Simulation summary

| Formula | Case | Method | Mn-O distance (center to ligand) [Å] | O-Mn-O angle [degrees] |
|---|---|---|---|---|
| gaseous Mn(OH)2⁺ | quintet, cation of: dihydroxomanganese | ωB97X-D3(BJ) | 1.703 | 120 |